{"formula": "Al4Ir2NiPt (110) surface", "sg": "P4mm, #99", "case": "10.4 Å thick film", "xc": "BLYP", "vacuum work function [eV]": 4.33}
{"formula": "N2TiW", "sg": "P3m1, #156", "case": "neutral nitrogen vacancy (next to 4 Ti), 32-atom supercell", "xc": "r²SCAN", "average outward movement of the atoms coordinating the defect site [Å]": 0.012, "maximum host-atom displacement Δr_max [Å]": 0.404}
{"formula": "Sc3Fe4Ge2Si2", "sg": "Immm", "case": "neutral Sc-on-Ge antisite, 33-atom cell", "xc": "r²SCAN", "remark": "not the ground state", "average outward movement of the atoms coordinating the defect site [Å]": 0.118, "maximum host-atom displacement Δr_max [Å]": 0.609}
{"formula": "CaScSe2", "sg": "P4/nmm, #129", "case": "neutral carbon interstitial, 32-atom supercell", "xc": "rVV10", "electronic DOS in a window of about ±0.4 eV centered on the Fermi energy [states/eV per atom]": 0.333}
{"formula": "Al3As3GaSb (11-20) surface", "sg": "P3m1, #156", "case": "10.2 Å thick film", "xc": "TPSS", "electron affinity χ [eV]": 3.90}
{"formula": "CoPdSi", "sg": "P4/nmm, #129", "case": "neutral silicon on the palladium site, 24-atom cell, chemical potentials of the pure elements", "xc": "r²SCAN", "defect formation energy [eV]": 1.19}
{"formula": "Cu4Si2Y3 (110) surface", "sg": "C2/m, #12", "case": "7.6 Å thick film", "xc": "PBEsol", "vacuum work function [eV]": 3.85}
{"formula": "AlCdInSe4", "sg": "I-4, #82", "xc": "DD-RSH-CAM", "calculated max. energy gap near E_F [eV]": 2.849, "calculated HOMO-LUMO energy gap ΔE_HL [eV]": 2.849}
{"formula": "KRhF6", "sg": "R-3m", "case": "(11-20) surface, 3.8 Å film", "xc": "HSE06", "magnetic moment per atom [μB/atom]": 0.25}
{"formula": "Ge3Nb4Ti (101) surface", "sg": "I4/mcm, #140", "case": "11.2 Å thick film", "xc": "MS1", "calculated bandgap [eV]": 0.00}
{"formula": "PdPtSi2", "sg": "Pmn2_1, #31", "xc": "HSE06", "atomic volume [Å^3/atom]": 14.8}
{"formula": "CdZn3Se2Te2", "sg": "Amm2", "case": "Bi substituting for Te (next to 2 Cd and 2 Zn), 1 in 8", "xc": "HSEsol", "calculated max. energy gap near E_F [eV]": 0.357, "calculated HOMO-LUMO energy gap ΔE_HL [eV]": 0.357, "total spin moment m_s of the cell [μ_B]": 1, "maximum atom-resolved spin moment [μ_B]": 0.231}